Calculated properties

PBE0-D3(BJ) on r²SCAN+rVV10 geometries predicts that the reaction Si-O + HCl → Si-Cl + H-O of one molecule with one Si-O bond in amorphous Si36F8O68 representing fluorosilicate glass (SiOF) with 7 at.% F (attack on Si bonded to 4 O, cleaving one typical 1.62 Å bond to O that bridges 2 Si at 142°) (remark: the glass is a bond-switching model; the highest of 2 saddles) has a calculated gap of the cell at Γ (at the transition state) of 7.25 eV.
PBE0-D3(BJ) on r²SCAN+rVV10 geometries predicts that the reaction Si-O + H2O → Si-OH + H-O of one molecule with one Si-O bond in amorphous phase of Hf2Si2O5N2 (one typical site, d(Si–O) = 1.7 Å, attacked Si bound to 3 O + 1 N, leaving O to 2 Si + 1 Hf, ∠(attacked–leaving–neighbor) = 121°, 127°) (remark: a learned potential made the glass) has a calculated gap of the cell at Γ (before the molecule comes) of 4.96 eV, a calculated gap of the cell at Γ (with the molecule beside it, before it reacts) of 5.01 eV, a calculated gap of the cell at Γ (at the transition state) of 4.97 eV and a calculated gap of the cell at Γ (in the product) of 4.92 eV.